DFT results

rhombohedral BiTlNa2Br6 in #146
functional: r²SCAN shifted to the HSE06 gap with spin–orbit coupling
refractive index at 589 nm (E ⊥ c): 2.25
RI at 589 nm (along c): 2.24

orthorhombic Ag3Nd2CsTe5 in #63
functional: r²SCAN+rVV10
C11: 71.7 GPa
C12: 32.1 GPa
C13: 16.2 GPa
C22: 52.2 GPa
C23: 20.6 GPa
C33: 69.4 GPa

orthorhombic Ga4Pd3Ca2 in #69
functional: DFT-r2SCAN
mean atomic volume: 18.9 Å³/atom

Ni2BiS in Pmma
functional: r²SCAN+rVV10
N_3d(EF) of Ni in states/(eV·Ni atom): 0.54
N_6s(EF) of Bi in states/(eV·Bi atom): 0.014
N_6p(EF) of Bi in states/(eV·Bi atom): 0.61
N_3p(EF) of S in states/(eV·S atom): 0.27

monoclinic CdBa2Cl6 in #14
functional: r²SCAN+rVV10 shifted to the HSE06 gap
n(589 nm) at 12° from the a axis: 1.79
refractive index at 589 nm at 45° to the c axis: 1.82
refractive index nb at 589 nm: 1.82

cubic RhFeZrHf in #216
functional: DFT-r2SCAN
imaginary part of the dielectric constant due to interband transitions at 0.5 eV: 50
imaginary part of the dielectric constant due to interband transitions at 0.75 eV: 33
imaginary part of the dielectric constant due to interband transitions at 1 eV: 31
imaginary part of the dielectric constant due to interband transitions at 1.25 eV: 29
imaginary part of the dielectric constant due to interband transitions at 1.5 eV: 21
imaginary part of the dielectric constant due to interband transitions at 2 eV: 19

orthorhombic Sn6Zn3Ca2 in #63
functional: DFT-r2SCAN
mean atomic volume: 24.6 Å³/atom

tetragonal InMg2Sc3 in #123
functional: DFT-r2SCAN
mean atomic volume: 22.9 Å³/atom

monoclinic boron sulfide in #9
functional: DFT-r2SCAN
band gap Eg neglecting spin-orbit coupling (r2SCAN): 2.40 eV
observed: B2S3 (phase not stated): band gap 3.7 eV

Cs2Li2ThTe4 in C2/m
functional: r²SCAN+rVV10 shifted to the HSE06 gap
static index of refraction (electronic only): 2.38
high-frequency dielectric constant: 5.69
589 nm refractive index: 2.66
long-wavelength Δn: 0.107
birefringence value (Δn) at λ = 589 nm: 0.192
direct absorption edge (α = 1 μm⁻¹): 2.36 eV

rhombohedral BaSc2O7B2 in #155
functional: r²SCAN shifted to the HSE06 gap
static index of refraction (electronic only): 1.61
high-frequency dielectric constant: 2.58
589 nm refractive index: 1.63
long-wavelength Δn: 0.016
birefringence value (Δn) at λ = 589 nm: 0.018
Abbe value: 46

Ni6RhZn in P4/mmm
functional: DFT-r2SCAN
unscreened Drude plasma energy: 5.62 eV
minimum principal-axis bare plasma energy ħω_p,min: 5.30 eV
−ε′/ε″ (633 nm): 0.57
solar absorptance of an opaque sample: 28 %
T_vis of a 10 nm film: 19 %
bandwidth of hyperbolic dispersion: 0.00 eV

NbMnPt6 in P4/mmm
functional: DFT-r2SCAN
N_4d(EF) of Nb in states/(eV·Nb atom): 0.35
N_3d(EF) of Mn in states/(eV·Mn atom): 0.12
N_5d(EF) of Pt in states/(eV·Pt atom): 0.51

cubic Hg4Ni in #229
functional: DFT-r2SCAN
unscreened Drude plasma energy: 3.72 eV
first (lowest) plasmon energy: 8.93 eV
−ε′/ε″ (633 nm): 0.36
solar absorptance of an opaque sample: 36 %
T_vis of a 10 nm film: 25 %
average interband ε₂ between 800 and 2500 nm: 48

Ti3Ga2Al in C2/c
functional: DFT-r2SCAN
imaginary part of the dielectric constant due to interband transitions at 0.5 eV: 53
imaginary part of the dielectric constant due to interband transitions at 0.75 eV: 38
imaginary part of the dielectric constant due to interband transitions at 1 eV: 32
imaginary part of the dielectric constant due to interband transitions at 1.25 eV: 31
imaginary part of the dielectric constant due to interband transitions at 1.5 eV: 29
imaginary part of the dielectric constant due to interband transitions at 2 eV: 23

orthorhombic AlMoZr in #74
functional: DFT-r2SCAN
magnitude of e²qQ/h at the Mo site: 2.67 MHz
highest Mo NQR frequency: 0.787 MHz
electric field gradient (EFG) Vzz at aluminum nuclei: 3.28 ×10²¹ V/m²
Al-site field-gradient asymmetry parameter: 0.79
magnitude of e²qQ/h at the Al site: 11.6 MHz
highest Al NQR frequency: 3.19 MHz